Simulation summary

## gas-phase reaction Zr(NH2)(OMe)3 → Zr(NH2)(OMe)2 + OMe
PBE0-D3(BJ) results
remark: not checked against measurements
bond dissociation enthalpy, ΔH_298: 446.4 kJ mol⁻¹
reaction entropy change at 298 K, 1 bar: 171 J/(mol K)